tetragonal Mg2AgAlS4 (I-42m)
functional: TASK
electron effective mass m*: 0.35 m_e

KLaTi2O6 (Imm2)
functional: r²SCAN+D3(BJ)
electron effective mass m*: 0.90 m_e

rhombohedral RaIn2H6 (R3m)
functional: HSE06 hybrid DFT
electron effective mass m*: 0.53 m_e

trigonal ordered Cs0.5Na0.5MgSb (P-3m1)
functional: LAK
electron effective mass m*: 0.32 m_e

orthorhombic K2PdO2 (Cmc21)
functional: DFT (PBEsol)
remark: doubtful
electron effective mass m*: 2.03 m_e

orthorhombic Cu2ZnSiS2Se2 (Fmm2)
functional: r2SCAN meta-GGA
electron effective mass m*: 0.19 m_e

tetragonal Rb5AuO2Te (P4/mmm)
functional: r2SCAN meta-GGA
electron effective mass m*: 0.95 m_e

rhombohedral CaLaAsTe (R3m)
functional: DFT (PBEsol)
electron effective mass m*: 0.33 m_e

trigonal TiSi4C5 (P3m1)
functional: GFN1-xTB (tight binding)
electron effective mass m*: 1.43 m_e

hexagonal CsY2TlTe4 (P-6m2)
functional: DFT-LDA
electron effective mass m*: 0.55 m_e

tetragonal ordered Zr2Ni2Al0.5Ga0.5Sb (I-4)
functional: GAM
remark: doubtful
electron effective mass m*: 0.58 m_e

rhombohedral ordered Hg0.2Zn0.8Se0.6Te0.4 (R3m)
functional: HISS
electron effective mass m*: 0.11 m_e